First-principles data

Br2 S2 Zr1 (space group C2/m), 2D sheet, layer count 2 by HISS => electron affinity 4.27 eV
Ge2 Si1 Sn1 (space group Imm2), (110) surface, d_slab = 3.9 Å, hydrogen termination by vdW-DF => electron affinity 2.80 eV